DFT results

When the band of the bend of OH bonded to Si and Sn (one mode per cell) at the reacting site after the step Sn-O-H* + HfCl4 → Sn-O-HfCl3* + HCl (earlier: SnCl4 binds at O-H and loses Cl as HCl, then H2O replaces the grafted group's Cl with OH, releasing HCl (three times)) on (101) surface of α-cristobalite SiO2 with 4.9 Q³ silanols/nm² (simulation cell of 1.6 nm²) is calculated with r²SCAN+rVV10 (remark: not checked against measurements; the product may have lower forms), the infrared intensity (per cell, field normal to the surface) is 100 km/mol.